Computed values

amorphous InGaZnO4 (cooled at 270 K/ps), O atom (bonded to 1 In and 2 Ga; 2.87 Å from the defect) at an O vacancy holding one H (charge +1; as H on metal; the missing O was bonded to 2 In and 1 Ga; nearest metals Ga at 1.5 Å, In at 2.2 Å, In at 2.7 Å, Ga at 3.5 Å and Ga at 3.6 Å); DFT (r2SCAN) (remark: not checked against measurements; a learned potential made the glass; without the cell's charged background, about 0.2 eV higher per unit of positive charge; with the core hole its sign may differ); O 1s binding energy shift in the initial-state approximation, relative to the O mean in the pristine film 0.09 eV; O 1s binding energy shift without final-state effects, relative to the same atom in the absence of the defect -0.04 eV